Simulation summary

formula, space group, system, method, remark, result
α-Al2O3, R-3c, "Be on Al's site, charge +2, spin 3/2, about C3 symmetry, nucleus: Al with 6 O at 1.83 to 2.00 Å, 1.9 Å from the atom with the most spin, mean of 3 alike", DD-PBE0 on HSE06 geometries, -, ²⁷Al quadrupolar coupling constant -2.78 MHz; Voronoi atomic spin population ρ -0.009 electrons
"Si(100)-p(2×2) (clean, buckled dimers)", -, "Zr atom (bonded to 4 N, and to 2 Si of the surface) of intact adsorbed Zr(NEtMe)4, adsorbed at a surface density of 0.42 × 10¹⁴ per cm²", r²SCAN on r²SCAN+rVV10 geometries, "partly dissociated, with a bond stretched by over 18%; less sure, as electrons probably drifted into a level that the hole pulls down", Bader charge of Zr with the core hole (hole charge included) 1.98 e; core-hole-induced increase in the adsorbate's Bader electron count (overestimates CT) 0.67
single Zr atom adsorbed at the B step edge (triangular microfacet) of Al(111), -, -, r²SCAN+rVV10, "this method missed its lab check on metal adatoms; the adatom is metastable, as it's lower once it enters or rearranges the surface", "E_ads at the step foot (vs. free atom, negative = bound) -5.184 eV"
In-Ga-O in the amorphous phase (In:Ga at. ratio 1:5), -, "O atom (bonded to 2 Ga at 1.79 to 1.80 Å), melt-quench model no. 3, without defects", LAK on r²SCAN geometries, such values missed their lab check; a learned potential made the glass, oxygen-17 quadrupolar coupling C_Q -6.55 MHz